{"compound": "α-cristobalite SiO2(101) with 4.9 single silanols per nm²", "system": "reaction O-AlMe2* → O-Al(CH2)* + CH4 (hydrogen transfer between ligands; following O-H* + AlMe3 → O-AlMe2* + CH4; the grafted Al is bonded to one O and one OH of the surface), 1.63 nm² cell", "method": "transition-state theory on rev-vdW-DF2//r2SCAN+rVV10", "remark": "not checked against measurements; a lower path may exist", "log10 k (k in s⁻¹) at 100 °C": -25.6, "log10 k (k in s⁻¹) at 200 °C": -17.4, "log10 k (k in s⁻¹) at 300 °C": -12.0, "log10 k (k in s⁻¹) at 400 °C": -8.3}
{"compound": "otherwise hydrogen-terminated Si(001) 2x1 surface", "system": "reaction AsH3(g) → AsH2* + H* (dissociative adsorption; AsH2 goes to the Si atom and H to the Ge atom) at the two atoms of one dimer (bare Si and bare Ge), slab model with a 2.36 nm² lateral cell", "method": "transition-state theory on RPBE//r2SCAN+rVV10", "remark": "r2SCAN+rVV10 missed its lab check on barriers", "log10 of the rate coefficient in s⁻¹ for crossing the barrier out of the adsorbed state at 800 °C": 10.1}
{"compound": "otherwise chlorine-terminated Si(001) 2x1 surface", "system": "reaction SiHCl3(g) → SiHCl2* + Cl* (dissociative adsorption) at the two atoms of one dimer (bare Si and bare Si), slab model with a 2.36 nm² lateral cell", "method": "transition-state theory on r2SCAN+rVV10", "remark": "this method missed its lab check on barriers", "log10 of the rate coefficient in s⁻¹ for crossing the barrier out of the adsorbed state at 800 °C": 10.7, "log10 of the rate coefficient in s⁻¹ for crossing the barrier out of the adsorbed state at 1000 °C": 10.9}
{"compound": "H-covered Ge(001)-2×1", "system": "reaction Sn (second layer) + Ge (top layer) → Sn (top layer) + Ge (second layer) (direct exchange between the top two layers; the two bonded atoms swap places directly, with no adatom or vacancy to help), 2.56 nm² cell", "method": "transition-state theory on RPBE//r2SCAN+rVV10", "remark": "not checked against measurements", "log10 k (k in s⁻¹) at 300 °C": -2.9, "log10 k (k in s⁻¹) at 400 °C": -0.3, "log10 k (k in s⁻¹) at 500 °C": 1.6}
{"compound": "HfF4(100)", "system": "ligand transfer F* + SiCl(CH3)3 → Cl* + SiF(CH3)3, which hands Cl to a top Hf atom (originally bonded to 6 F), 1.52 nm² cell", "method": "transition-state theory on r2SCAN+rVV10", "remark": "this method missed its lab check on barriers", "log10 of the unimolecular rate constant in s⁻¹ at 150 °C, adsorbed state to transition state": 0.7, "log10 of the unimolecular rate constant in s⁻¹ at 250 °C, adsorbed state to transition state": 3.0, "log10 of the unimolecular rate constant in s⁻¹ at 350 °C, adsorbed state to transition state": 4.5}
{"compound": "LaF3(0001)", "system": "ligand transfer F* + TiCl4 → Cl* + TiFCl3, which hands Cl to a top La atom (originally bonded to 9 F), periodic surface cell, 1.33 nm² in area", "method": "transition-state theory on r2SCAN+rVV10", "remark": "this method missed its lab check on barriers; a higher saddle may lie on the way; other bonds change too; the products lie above the transition state; the saddle may be that of another motion", "log10 of the unimolecular rate constant in s⁻¹ at 150 °C, adsorbed state to transition state": 7.1, "log10 of the unimolecular rate constant in s⁻¹ at 250 °C, adsorbed state to transition state": 8.0, "log10 of the unimolecular rate constant in s⁻¹ at 350 °C, adsorbed state to transition state": 8.7}
{"compound": "OH/NH-terminated β-Si3N4(0001) (6.0 OH/nm², 6.0 NH/nm²)", "system": "etch step (*N)2(*NH)SiF + HF(g) + HF(g) → (*N)(*NH)SiF2 + *NH + HF(g) (HF breaking the Si-N back bond (to *N), with a second HF as the proton's relay), simulation box with 1.50 nm² in-plane area", "method": "transition-state theory on rev-vdW-DF2//r2SCAN+rVV10", "remark": "r2SCAN+rVV10 missed its lab check on barriers; the surface is metastable, as it has a lower form", "common logarithm of the rate coefficient in s⁻¹ for crossing the barrier from the adsorbed state at 25 °C": -3.5, "common logarithm of the rate coefficient in s⁻¹ for crossing the barrier from the adsorbed state at 250 °C": 3.1, "common logarithm of the rate coefficient in s⁻¹ for crossing the barrier from the adsorbed state at 600 °C": 6.6}
{"compound": "Mo(110) at a terrace loading of 3.6 I/nm²", "system": "etch step *MoI3 + *I → MoI4(g) (the Mo is an adatom, and takes I from the terrace), periodic surface cell, 1.12 nm² in area", "method": "transition-state theory on RPBE//r2SCAN+rVV10", "remark": "not checked against measurements; the products lie above the transition state", "log10 k for crossing the barrier at 25 °C (k in s⁻¹)": 10.0, "log10 k for crossing the barrier at 250 °C (k in s⁻¹)": 11.0, "log10 k for crossing the barrier at 600 °C (k in s⁻¹)": 11.6}
{"compound": "Ir(111) at a terrace loading of 8.8 O/nm²", "system": "etch step *IrO + *O → IrO2(g) (the Ir is an adatom, and takes O from the terrace), periodic surface cell, 1.02 nm² in area", "method": "transition-state theory on r2SCAN+rVV10", "remark": "not checked against measurements; a higher saddle may lie on the way; the products lie above the transition state", "log10 k for crossing the barrier at 25 °C (k in s⁻¹)": 6.9, "log10 k for crossing the barrier at 250 °C (k in s⁻¹)": 9.4, "log10 k for crossing the barrier at 600 °C (k in s⁻¹)": 10.8}
{"compound": "clean AlN (10-10) facet", "system": "reaction N2H4(g) → N2H3* + H* (dissociative adsorption; N2H3 goes to the Al atom and H to the N atom) at two bonded surface atoms (bare Al and bare N), slab model with a 1.23 nm² lateral cell", "method": "transition-state theory on RPBE//r2SCAN+rVV10", "remark": "r2SCAN+rVV10 missed its lab check on barriers", "log10 of the rate coefficient in s⁻¹ for crossing the barrier out of the adsorbed state at 1100 °C": 11.7, "log10 of the rate coefficient in s⁻¹ for crossing the barrier out of the adsorbed state at 1350 °C": 12.0, "log10 of the rate coefficient in s⁻¹ for crossing the barrier out of the adsorbed state at 1600 °C": 12.1}
{"compound": "H-covered Si(001)-2×1, with one C atom in the nearest like top site that isn't bonded to the site", "system": "reaction H* + H* → H2(g) (recombinative desorption) at the two atoms of one dimer (Si-H and Si-H), 2.36 nm² cell", "method": "transition-state theory on HSE06-D3(BJ)//r2SCAN+rVV10", "remark": "r2SCAN+rVV10 missed its lab check on barriers", "log10 k (k in s⁻¹) at 400 °C": -5.8, "log10 k (k in s⁻¹) at 600 °C": -1.4, "log10 k (k in s⁻¹) at 800 °C": 1.4, "log10 k (k in s⁻¹) at 1000 °C": 3.3}
{"compound": "otherwise bare GaN(10-10)", "system": "reaction OH* → O* + H* (decomposition of an adsorbed fragment; the group's H moves to a surface N atom that is three or more bonds from its site, and its O atom bonds to a surface Ga atom that is two bonds from its site) at two bonded surface atoms (Ga-OH and N-H), slab model with a 1.32 nm² lateral cell", "method": "transition-state theory on HSE06-D3(BJ)//r2SCAN+rVV10", "remark": "r2SCAN+rVV10 missed its lab check on barriers", "log10 k (k in s⁻¹) at 700 °C": 4.2, "log10 k (k in s⁻¹) at 900 °C": 5.5, "log10 k (k in s⁻¹) at 1100 °C": 6.5}
{"compound": "Ta(110) at a terrace loading of 0.8 Cl/nm²", "system": "etch step *TaCl3 + *Cl → TaCl4(g) (the Ta is an adatom, and takes Cl from the terrace), periodic surface cell, 1.23 nm² in area", "method": "transition-state theory on RPBE//r2SCAN+rVV10", "remark": "not checked against measurements; a higher saddle may lie on the way; its electronic state is in doubt; the products lie above the transition state", "log10 k for crossing the barrier at 25 °C (k in s⁻¹)": 2.2, "log10 k for crossing the barrier at 250 °C (k in s⁻¹)": 6.8, "log10 k for crossing the barrier at 600 °C (k in s⁻¹)": 9.3}
{"compound": "clean GaN (11-20) facet", "system": "reaction Mg (adatom) + Ga (top layer) → Mg (top layer) + Ga (adatom) (an adatom's exchange into the top layer), slab model with a 1.14 nm² lateral cell", "method": "transition-state theory on HSE06-D3(BJ)//r2SCAN+rVV10", "remark": "not checked against measurements", "log10 k (k in s⁻¹) at 700 °C": 9.2, "log10 k (k in s⁻¹) at 900 °C": 9.8, "log10 k (k in s⁻¹) at 1100 °C": 10.2}
{"compound": "bare amorphous HfO2", "system": "ligand transfer O* + Hacnac → O-H* + acnac* (acnac = 4-iminopent-2-en-2-olate), which hands acnac to a top Hf atom (originally bonded to 5 O), 1.19 nm² cell", "method": "transition-state theory on r2SCAN+rVV10", "remark": "not checked against measurements; one patch of a glass that a learned potential made", "log10 of the unimolecular rate constant in s⁻¹ at 150 °C, adsorbed state to transition state": 9.0, "log10 of the unimolecular rate constant in s⁻¹ at 250 °C, adsorbed state to transition state": 9.7, "log10 of the unimolecular rate constant in s⁻¹ at 350 °C, adsorbed state to transition state": 10.1}
{"compound": "clean GaSb (110) facet", "system": "reaction Zn (adatom) + Ga (top layer) → Zn (top layer) + Ga (adatom) (an adatom's exchange into the top layer), slab model with a 1.58 nm² lateral cell", "method": "transition-state theory on RPBE//r2SCAN+rVV10", "remark": "not checked against measurements", "log10 k (k in s⁻¹) at 400 °C": 6.6, "log10 k (k in s⁻¹) at 550 °C": 7.7, "log10 k (k in s⁻¹) at 700 °C": 8.5}
{"compound": "F-terminated Ge(111) (one F per surface Ge atom)", "system": "etch step (*Ge)3GeF + HF(g) → (*Ge)2GeF2 + *GeH (HF breaking the Ge-Ge back bond), simulation box with 1.25 nm² in-plane area", "method": "transition-state theory on rev-vdW-DF2//r2SCAN+rVV10", "remark": "r2SCAN+rVV10 missed its lab check on barriers", "common logarithm of the rate coefficient in s⁻¹ for crossing the barrier from the adsorbed state at 25 °C": -15.7, "common logarithm of the rate coefficient in s⁻¹ for crossing the barrier from the adsorbed state at 250 °C": -3.6}
{"compound": "otherwise clean Si(001)-2×1 with one As atom occupying the closest equivalent top site that is not bonded to the site", "system": "reaction H* + H* → H2(g) (recombinative desorption) at neighbouring atoms of two dimers in one row (Si-H and Si-H), slab model with a 2.36 nm² lateral cell", "method": "transition-state theory on rev-vdW-DF2//r2SCAN+rVV10", "remark": "r2SCAN+rVV10 missed its lab check on barriers; a bare dimer is flat rather than buckled in some state; its electronic state is in doubt", "log10 k (k in s⁻¹) at 400 °C": -0.9, "log10 k (k in s⁻¹) at 600 °C": 2.5, "log10 k (k in s⁻¹) at 800 °C": 4.7, "log10 k (k in s⁻¹) at 1000 °C": 6.2}
{"compound": "TiN(100) surface without adsorbates", "system": "reaction Hf(NMe2)3* → Hf(NMe2)2* + NMe2* (further dissociation; following Hf(NMe2)4 → Hf(NMe2)3* + NMe2*; the grafted Hf is bonded to one N of the surface), slab model with a 1.16 nm² lateral cell", "method": "transition-state theory on r2SCAN+rVV10", "remark": "not checked against measurements; its electronic state is in doubt", "log10 k (k in s⁻¹) at 100 °C": -10.3, "log10 k (k in s⁻¹) at 200 °C": -5.3, "log10 k (k in s⁻¹) at 300 °C": -2.1, "log10 k (k in s⁻¹) at 400 °C": 0.2}
{"compound": "hydroxylated m-ZrO2(-111) with 4.5 bridging OH groups per nm²", "system": "reaction O-H* + O-Hf(C5H5)(NMe2)2* → (O)2Hf(C5H5)(NMe2)* + HNMe2 (later ligand exchange; following O-H* + HfCp(NMe2)3 → O-Hf(C5H5)(NMe2)2* + HNMe2; the grafted Hf is bonded to two O of the surface), slab model with a 1.33 nm² lateral cell", "method": "transition-state theory on r2SCAN+rVV10", "remark": "this method missed its lab check on barriers", "log10 k (k in s⁻¹) at 100 °C": 8.3, "log10 k (k in s⁻¹) at 200 °C": 9.1, "log10 k (k in s⁻¹) at 300 °C": 9.6, "log10 k (k in s⁻¹) at 400 °C": 10.0}
{"compound": "otherwise clean In0.5Ga0.5P(110)", "system": "reaction CH3* + H* → CH4(g) (recombinative desorption) at two bonded surface atoms (Ga-CH3 and P-H), 1.36 nm² cell", "method": "transition-state theory on rev-vdW-DF2//r2SCAN+rVV10", "remark": "r2SCAN+rVV10 missed its lab check on barriers; a higher saddle may lie on the way; one random arrangement of the alloy", "log10 k (k in s⁻¹) at 400 °C": 1.0, "log10 k (k in s⁻¹) at 550 °C": 3.2, "log10 k (k in s⁻¹) at 700 °C": 4.8}
{"compound": "clean Si(001)-2×1, with one Sb atom just under the site", "system": "reaction Si2H6(g) → Si2H5* + H* (dissociative adsorption) at the two atoms of one dimer (bare Si and bare Si), 2.36 nm² cell", "method": "transition-state theory on rev-vdW-DF2//r2SCAN+rVV10", "remark": "r2SCAN+rVV10 missed its lab check on barriers; its electronic state is in doubt", "log10 of the rate coefficient in s⁻¹ for crossing the barrier out of the adsorbed state at 800 °C": 10.2, "log10 of the rate coefficient in s⁻¹ for crossing the barrier out of the adsorbed state at 1000 °C": 10.5}
{"compound": "clean InN (10-10) facet", "system": "reaction Ge (adatom) + In (top layer) → Ge (top layer) + In (adatom) (an adatom's exchange into the top layer), slab model with a 1.61 nm² lateral cell", "method": "transition-state theory on RPBE//r2SCAN+rVV10", "remark": "not checked against measurements", "log10 k (k in s⁻¹) at 400 °C": 6.9, "log10 k (k in s⁻¹) at 550 °C": 7.9, "log10 k (k in s⁻¹) at 700 °C": 8.5}